Compound; Space group; System; Functional; Result
monoclinic Ga2Pd6Sc; C2/m; (010) face, thickness t = 4.5 Å; r²SCAN+SOC; theoretical bandgap energy 0.00 eV
hexagonal Co3Ir; P-6m2; (11-20) face, thickness t = 5.2 Å; DFT (PBEsol); magnetic moment per atom 1.36 μ_B/atom